Calculated properties

r²SCAN run on Na₆Si₂O₇ [No. 13] finished: V/N = 12.9 Å3/atom